{"formula": "OH-terminated amorphous SiO₂ (4.1 OH nm⁻²)", "case": "reaction O-H* + SiH3Me → O-SiH2Me* + H2 (SiH3Me = methylsilane), 1.45 nm² supercell, gas pressure 10 Pa", "xc": "transition-state theory on HSE06-D3(BJ)//r2SCAN+rVV10", "remark": "r2SCAN+rVV10 missed its lab check on sticking probabilities; one patch of a glass that a learned potential made; the slab has a lower form", "log₁₀ of the net reaction rate per surface site (s⁻¹) at 150 °C, side reactions ignored": -11.4, "log₁₀ of the net reaction rate per surface site (s⁻¹) at 250 °C, side reactions ignored": -9.2, "log₁₀ of the net reaction rate per surface site (s⁻¹) at 350 °C, side reactions ignored": -7.7, "log₁₀ of the net reaction rate per surface site (s⁻¹) at 450 °C, side reactions ignored": -6.6}
{"formula": "a-Si₃N₄ surface bearing 4.3 NH₂ groups and 4.3 NH groups per nm²", "case": "reaction NH2* + OctSH → C8H17S* + NH3 (OctSH = 1-octanethiol), 2.33 nm² supercell, gas pressure 10 Pa", "xc": "transition-state theory on rev-vdW-DF2//r2SCAN+rVV10", "remark": "this method missed its lab check on sticking probabilities; its edge-sharing tetrahedra may be unusually reactive; one patch of a glass that a learned potential made; the slab has a lower form", "log₁₀ of the net reaction rate per surface site (s⁻¹) at 150 °C, side reactions ignored": -5.8, "log₁₀ of the net reaction rate per surface site (s⁻¹) at 250 °C, side reactions ignored": -5.3, "log₁₀ of the net reaction rate per surface site (s⁻¹) at 350 °C, side reactions ignored": -5.0, "log₁₀ of the net reaction rate per surface site (s⁻¹) at 450 °C, side reactions ignored": -4.8}